Computed values

Fe5Ga3Ge2 in Cmcm, (112) surface
functional: r²SCAN
surface energy: 1.52 J/m²

lithium barium tin sulfide Li₂BaSnS₄ in I-42m, (101) face
functional: r²SCAN
surface energy: 0.55 J/m²